Simulation summary

## Sn₂TaSSe₅ (P3m1), lead incorporated on the tin sublattice (Pb_Sn) (next to 6 Se), 1/8 substitution
rVV10 results
density of states N(E) averaged over approximately EF ± 0.4 eV: 0.332 states/eV per atom

## Co4NiCu2 (R3m), (11-20) surface, 6.1 Å film
r²SCAN+rVV10 results
density of states N(E) averaged over approximately EF ± 0.2 eV: 0.673 states/eV per atom
degree of spin polarisation around EF: -58.12 %
largest local spin magnetic moment μ_spin: 2.124 Bohr magnetons

## intermetallic TiAl₈ (I4/mmm), (110) surface plane, t_film = 12.2 Å
GGA-PBEsol results
density of states N(E) averaged over approximately EF ± 0.2 eV: 0.570 states/eV per atom

## intermetallic CaYIr, (110) surface slab, t ≈ 7 Å, outermost Ca atoms replaced with Mg
vdW-DF2 results
work function Φ: 3.1 eV

## ZrSn₂Se₆ (zirconium tin selenide), neutral selenium on the tin site (Se_Sn) in a sheet, supercell size: 36 atoms, reference: pure elements
TM results
remark: doubtful: it includes the strain energy of another functional's geometry
E_form: 1.7 eV

## intermetallic Ca₄Rh₂Zn₃ (C2/m), (100) surface plane, t_film = 14.5 Å
r²SCAN results
work function Φ: 2.5 eV

## Fe₂Pd₈Sb (iron palladium antimonide) (C2/m)
GGA-PBEsol results
polycrystalline longitudinal elastic wave velocity vl: 4.784 km/s
aggregate shear-wave velocity VS: 2.216 km/s
ΘD (elastic): 303.9 K

## KFeMo₂O₈ (potassium iron molybdenum oxide) (P3̄m1), (101̄0) surface plane, t_film = 9.8 Å
vdW-DF2 results
remark: doubtful: it includes the strain energy of another functional's geometry
E_surf: 1.5 J/m^2

## V3Mo8 (C2/m), (100) surface, 14.1 Å film
LDA results
work function Φ: 4.6 eV

## MoRuCoSi3 (R3m), V substituting for Mo (4-fold site), 1 in 6
r²SCAN results
substitutional energy: -0.6 eV

## MgCd₂Hg₄Te₇ (magnesium cadmium mercury telluride) (P1), silver incorporated on the mercury sublattice (Ag_Hg) (site 2 of 4), 1/8 substitution
r²SCAN-L results
substitutional energy: 0.5 eV

## LaAu2Ge2 (P4/nmm), neutral Ge vacancy (5-fold site), 30-atom cell
GGA-PBEsol results
density of states N(E) averaged over approximately EF ± 0.4 eV: 0.428 states/eV per atom

## LaAgAl₄Ge₂ (lanthanum silver aluminum germanide) (R3̄m)
LDA results
remark: doubtful: it includes the strain energy of another functional's geometry
ΔHf: -0.3 eV atom⁻¹

## ordered RuGe₀.₂₅Si₀.₇₅ (P4/mmm), arsenic incorporated on the germanium sublattice (As_Ge), 1/4 substitution
GGA-PBEsol results
density of states N(E) averaged over approximately EF ± 0.4 eV: 0.212 states/eV per atom

## Cs₃Au₂Br (cesium gold bromide) (P4/mmm)
HSE06 results
calculated band gap: 2.0 eV

## InSnBr₃ (indium tin bromide) (R3c), (112̄0) surface plane, t_film = 15.9 Å
HISS results
remark: doubtful: it includes the strain energy of another functional's geometry
E_surf: 0.1 J/m^2